Crystal & Symmetry & Case & Method & Remark & Work function [eV] \\
\hline
C54 TiGe$_2$ (010) surface & - & 6.4 Å thick & r2SCAN meta-GGA & - & 4.66 \\
RhPdZnAl (110) surface & #99 & 4.3 Å thick & DFT-LDA & - & 4.98 \\
ordered CaCu$_2$Si$_{0.5}$Ge$_{0.5}$ (10-10) surface & #164 & 7.1 Å thick & DFT (PBEsol) & - & 3.47 \\
CTa$_2$ & - & (11-20) thin film, ~8 Å thick, outermost Ta replaced by Nb & r2SCAN meta-GGA & - & 3.33 \\
La$_2$AlSi (010) surface & #38 & 6.7 Å thick & PBEsol+SOC & - & 3.20 \\
PdAuNiSn$_2$ (11-20) surface & #156 & 4.4 Å thick & DFT (PBEsol) & - & 4.61 \\
Y$_4$Ga$_2$O (100) surface & #139 & 9.0 Å thick & DFT-LDA & doubtful: the cells may differ in a second way, such as a distortion that only some of them made, so their differences needn't come from the stated change & 2.94 \\
RhPt$_2$Bi$_4$ & - & (001) thin film, ~12 Å thick, indexed on the ordered crystal's axes & MGGAC & - & 4.37 \\
LaPtRhGe$_2$ (100) surface & #129 & 8.5 Å thick & BEEF-vdW & - & 4.20 \\
Ba$_2$Pt$_2$Al (10-10) surface & #166 & 6.3 Å thick & r2SCAN meta-GGA & - & 2.83 \\
YTaAl (100) surface & #129 & 8.1 Å thick & DFT (PBEsol) & - & 3.53 \\
ordered GaTe$_{0.5}$Se$_{0.25}$S$_{0.25}$ & - & neutral Ga-site vacancy (site 6 of 8) in a sheet, 32-site supercell & TM & doubtful & 5.16 \\